Crystal & Space group & Case & Functional & Remark & Result & measured \\
\hline
LiLa3Mg2Ag3As6 & R3 & neutral La vacancy & r2SCAN meta-GGA & - & change of the net moment by a vacancy 0.00 μB & - \\
strontium yttrium thorium telluride SrY$_2$ThTe$_6$ & #12 & - & r²SCAN+rVV10 & - & magnetic moment 0.0 μB/atom & - \\
(CH$_4$)$_8$(CS$_2$) & #5 & B incorporated on the C sublattice & the study of a defect (r²SCAN+rVV10, against HSE06's band edges) & - & defect's formation energy in mid-gap, under the growth that favours it 1.33 eV & - \\
ordered In$_2$Se$_{1.75}$S$_{1.25}$ & #44 & - & r²SCAN+rVV10 & - & volume 26 Å³/atom & - \\
mercury zinc titanium nitride HgZnTi$_5$N$_4$ & #156 & - & r2SCAN meta-GGA & - & mean surface energy of the equilibrium shape 1.24 J/m²; share of the equilibrium shape on its main form of face 67 %; flatness of the equilibrium shape 1.44; elongation of the equilibrium shape 1; sphericity of the equilibrium shape 0.83; formation energy of a 5 nm particle -1.337 eV per atom & - \\
Pt-Al compound Pt$_5$Al & #189 & (0001) facet & r2SCAN meta-GGA & - & surface energy 1.6 J/m2 & - \\
B$_{12}$CuLiSi$_2$ & #7 & - & r2SCAN meta-GGA & - & energy above competing phases 27 meV/atom & - \\
yttrium cadmium gallium germanide Y$_3$Cd$_2$Ga$_4$Ge$_2$ & #164 & - & r2SCAN meta-GGA & - & volume 22 Å³/atom & - \\
NaAsS2 & C2/c & - & r2SCAN meta-GGA & - & density 2.97 g/cm³; energy above competing phases 19 meV/atom; cohesive energy 3.16 eV/atom & NaAsS2 (monoclinic, P21/c): density 2.86 g/cm³ (directly measured density) \\
Fe$_5$Si$_2$Te$_2$ & #84 & - & r2SCAN meta-GGA & - & formation energy 0.1 eV/atom & - \\
titanium tungsten carbide TiWC$_2$ & #160 & - & DFT (PBEsol) & - & density 10.49 g/cm³; energy above competing phases 38 meV/atom; states at Fermi level 0.05 per eV per atom & - \\
Al$_2$As$_2$MgSi$_2$ & #166 & - & HSE06+D3 & - & formation energy -0.3 eV/atom & - \\
AgBa$_8$F$_8$Li$_3$Na$_4$Te$_8$ & #111 & (102) facet & r²SCAN+rVV10 & - & surface energy 0.6 J/m2 & - \\
palladium indium boride Pd$_8$InB & #156 & (0001) facet & r2SCAN meta-GGA & - & surface energy 1.3 J/m2 & - \\
As$_2$Ga$_3$Na$_3$O$_{14}$W & #150 & - & HSE06 hybrid DFT & - & calculated least direct gap 4.87 eV & - \\
Na4W5S20 & P1 & - & r2SCAN meta-GGA & - & shear modulus 12 GPa; Young's modulus 30 GPa & - \\
BH$_2$Sb$_4$SiTa$_8$ & #97 & - & r2SCAN meta-GGA & - & formation energy 0.0 eV/atom & - \\
sodium bismuth nickel telluride NaBiNi$_2$Te$_2$ & #194 & - & r2SCAN meta-GGA & - & shear modulus 27 GPa; Young's modulus 68 GPa & - \\
Cu$_2$K$_4$STe$_2$ & #2 & - & r2SCAN meta-GGA & - & volume 32 Å³/atom & - \\
actinium nitride Ac$_3$N$_2$ & #166 & - & r²SCAN+rVV10 & - & magnetic moment 0.0 μB/atom & - \\
Zr-Ni compound ZrNi$_5$ & #186 & - & r2SCAN meta-GGA & - & density 8.68 g/cm³; energy above competing phases 10 meV/atom; cohesive energy 5.12 eV/atom; states at Fermi level 0.48 per eV per atom & - \\
AlTaO4 & P-421m & - & r2SCAN meta-GGA & - & density 7.30 g/cm³; energy above competing phases 37 meV/atom; cohesive energy 6.99 eV/atom & AlTaO4 (alumotantite, Pbcn): density 7.47 g/cm³ \\
sodium lead sulfide Na$_2$PbS$_2$ & #15 & - & r2SCAN meta-GGA & - & electronic permittivity by r2SCAN 5.23 & - \\
W7MoSe16 & P-6m2 & - & r²SCAN+rVV10 & - & volume 21 Å³/atom & - \\
Ba-Mg-Bi compound BaMg$_2$Bi$_2$ & #164 & - & r2SCAN meta-GGA & - & shear modulus 24 GPa; Young's modulus 59 GPa & - \\
CsCuMoTe4 & I-4 & - & HSE06 hybrid DFT & - & calculated least direct gap 1.21 eV; calculated band gap with spin-orbit coupling 0.79 eV & - \\
titanium tungsten carbide Ti$_3$WC$_4$ & #65 & - & r2SCAN meta-GGA & - & volume 10 Å³/atom & - \\
C$_{11}$Si$_{12}$ & #21 & start: r²SCAN & GW (G₀W₀@r²SCAN) & - & calculated band gap 2.0 eV & - \\
Nb-Al compound NbAl & #123 & - & r2SCAN meta-GGA & - & density 5.96 g/cm³; energy above competing phases 54 meV/atom; cohesive energy 5.36 eV/atom; states at Fermi level 0.51 per eV per atom & - \\
BBe$_2$HN$_3$Nd & #40 & - & r2SCAN meta-GGA & 4f moments left out & magnetic moment 0.0 μB/atom & - \\
hafnium platinum boride Hf$_3$PtB$_4$ & #187 & - & r2SCAN meta-GGA & - & volume 12 Å³/atom & - \\
lithium copper aluminum sulfide LiCuAl$_2$S$_4$ & #82 & - & r2SCAN meta-GGA & - & density 2.77 g/cm³; energy above competing phases 6 meV/atom; cohesive energy 4.28 eV/atom & - \\